First-principles data

## NaFe2(SO3)2(OH)·H2O (P-1)
r2SCAN+U+rVV10 results
hole mass along an axis tilted 4° from [111]: 10 m_e

## CsYFeS3 (No. 11)
r2SCAN+rVV10 results
b-axis hole mass mh,b: 4.6 m_e

## CrTcO4Cl (No. 2)
r2SCAN+U results
hole mass along an axis tilted 16° from [1−11]: 3.5 m_e
hole mass along an axis tilted 17° from [111]: 10 m_e
hole mass along an axis tilted 13° from [10−1]: 21 m_e

## K2TlNpF8 (I-4m2)
DFT (r2SCAN) results
hole effective mass in the ab plane: 2.9 m_e

## high-pressure clinoenstatite (MgSiO3) (C2/c)
DFT (r2SCAN) results
hole band mass in a direction inclined at 27° to [100]: 1.1 m_e
b-axis hole mass mh,b: 7.2 m_e
hole mass 27° off the ab-plane normal: 19 m_e

## Gd6PoO12 (No. 148)
DFT (r2SCAN) results
hole effective mass in the ab plane: 4.2 m_e
hole mass parallel to the c-axis: 12 m_e

## MgIBr (No. 11)
r2SCAN+rVV10 results
b-axis hole mass mh,b: 0.31 m_e
hole effective mass along a: 2.5 m_e

## SrCO3 (No. 12)
DFT (r2SCAN) results
b-axis hole mass mh,b: 1.8 m_e
mh* along [101]: 2.0 m_e
hole mass along an axis tilted 12° from [10−1]: 26 m_e

## C22H14Cl2O (Pc)
r2SCAN+rVV10 results
hole effective mass along a: 0.79 m_e

## RaSeF6 (R-3m)
DFT (r2SCAN) results
hole effective mass in the ab plane: 4.2 m_e
hole mass parallel to the c-axis: 1.7 m_e

## K2CeSe3 (C2/m)
r2SCAN+rVV10 results
hole effective mass along a: 3.2 m_e
b-axis hole mass mh,b: 3.8 m_e
mh* (⊥ ab plane): 11 m_e

## Sr2CaO3 (P-3m1)
DFT (r2SCAN) results
hole effective mass in the ab plane: 1.5 m_e
hole mass parallel to the c-axis: 1.6 m_e

## KMoO3F (No. 11)
DFT (r2SCAN) results
b-axis hole mass mh,b: 4.3 m_e

## KPt2S3 (No. 166)
DFT (r2SCAN) results
hole effective mass in the ab plane: 1.5 m_e
hole mass parallel to the c-axis: 2.2 m_e

## LiSr2OsN4 (No. 11)
DFT (r2SCAN) results
b-axis hole mass mh,b: 1.6 m_e
m* of holes at 12° from the c-axis: 6.4 m_e
mh at 12° to the (100) plane normal: 29 m_e

## Sr4MnN4 (No. 2)
DFT (r2SCAN) results
hole mass along an axis tilted 6° from [1−10]: 1.4 m_e
hole mass along an axis tilted 5° from [110]: 2.4 m_e
hole mass 5° off the ab-plane normal: 8.2 m_e

## Na2HgZnF8 (P-1)
DFT (r2SCAN) results
hole mass along an axis tilted 3° from [1−10]: 5.1 m_e

## Ba2MnAs2 (No. 72)
r2SCAN+rVV10 results
hole mass parallel to the c-axis: 0.78 m_e
hole effective mass along a: 1.1 m_e
b-axis hole mass mh,b: 1.5 m_e

## Mg2(AsO4)F (Cc)
DFT (r2SCAN) results
mh at 17° to the (100) plane normal: 44 m_e
hole mass mh (⊥ to that direction): 8.3 m_e

## CsBaP3 (C2/m)
r2SCAN+rVV10 results
m* of holes at 18° from the c-axis: 1.5 m_e
mh at 18° to the (100) plane normal: 7.4 m_e
b-axis hole mass mh,b: 14 m_e

## Rb2AgBr2Cl2 (No. 25)
r2SCAN+rVV10 results
hole mass parallel to the c-axis: 2.4 m_e
b-axis hole mass mh,b: 2.4 m_e

## Tl3NpSb2Se6 (No. 12)
r2SCAN+rVV10 results
hole mass along an axis tilted 9° from [10−1]: 1.3 m_e
hole mass along an axis tilted 14° from [101]: 2.4 m_e
b-axis hole mass mh,b: 6.0 m_e

## KBa2Ta3O10 (No. 123)
DFT (r2SCAN) results
hole effective mass in the ab plane: 1.5 m_e

## Er7C2NI12 (No. 2)
r2SCAN+rVV10 results
hole band mass in a direction inclined at 2° to [100]: 3.8 m_e
hole effective mass at 18° from the normal to the ac plane: 16 m_e
hole mass 4° off the ab-plane normal: 41 m_e

## Sr2Ti6O11N2 (No. 8)
DFT (r2SCAN) results
b-axis hole mass mh,b: 3.1 m_e
hole mass along an axis tilted 24° from [10−1]: 19 m_e

## triclinic CuWO4
DFT (r2SCAN) results
m* of holes at 14° from the c-axis: 3.7 m_e
mh at 25° to the (100) plane normal: 7.9 m_e
hole effective mass at 23° from the normal to the ac plane: 21 m_e

## Ba2CuMgFe2F14 (C2/c)
r2SCAN+U results
b-axis hole mass mh,b: 23 m_e

## C5H7N5O2S (P21/c)
r2SCAN+rVV10 results
m* of holes at 2° from the c-axis: 20 m_e
b-axis hole mass mh,b: 30 m_e

## Ba2ZnSe2F2 (No. 115)
DFT (r2SCAN) results
hole effective mass in the ab plane: 1.0 m_e

## Cs2PtI4 (No. 139)
r2SCAN+rVV10 results
hole effective mass in the ab plane: 6.0 m_e
hole mass parallel to the c-axis: 2.5 m_e

## K2TlGaO4 (No. 82)
DFT (r2SCAN) results
hole effective mass in the ab plane: 3.6 m_e
hole mass parallel to the c-axis: 1.3 m_e

## MnScCl5 (C2/c)
r2SCAN+U+rVV10 results
mh at 14° to the (100) plane normal: 7.7 m_e
b-axis hole mass mh,b: 13 m_e
m* of holes at 14° from the c-axis: 14 m_e